Simulation summary

LuSb3O9 (space group P21/m), interstitial Ag | r2SCAN | volume that one added Ag atom takes up: 20.1 Å³ | change of the cell's net moment with one Ag atom added: 0.00 μB
Ca4Al2Sb2Se3 (space group P-3m1) | r2SCAN | density: 3.85 g/cm³ | energy above competing phases: 24 meV/atom | cohesive energy: 4.07 eV/atom
NaRhP2O7 (space group P21/c) | r2SCAN+rVV10 | bulk modulus: 94 GPa
Tl2Bi2SnO6 (space group P-3) | r2SCAN+rVV10 | volume: 19.0 Å³ per atom
TaMoAs (space group P4/nmm) | r2SCAN+rVV10 | shear modulus: 107 GPa | Young's modulus: 253 GPa
zinc metasilicate (space group P4/mbm) | a learned potential, on slabs that it relaxed and DFT didn't | mean surface energy of the equilibrium shape, from slabs that a learned potential relaxed and DFT didn't: 0.53 J/m² | share of the equilibrium shape on its main form of face, from slabs that a learned potential relaxed and DFT didn't: 61 % | flatness of the equilibrium shape, from slabs that a learned potential relaxed and DFT didn't: 1 | elongation of the equilibrium shape, from slabs that a learned potential relaxed and DFT didn't: 3.55 | sphericity of the equilibrium shape, from slabs that a learned potential relaxed and DFT didn't: 0.78
Sc16Ge11Se (space group P-4) | r2SCAN (remark: the magnetic order is undecided) | largest atomic moment: 0.12 μB | magnetisation: 0.04 T | size of the spin polarisation at Fermi level: 64 % | lead of parallel spins over the best other order: 2 meV per magnetic atom
α-NaFeO2-type SrHfN2 (space group R-3m) | HSE06 | formation energy: -1.43 eV per atom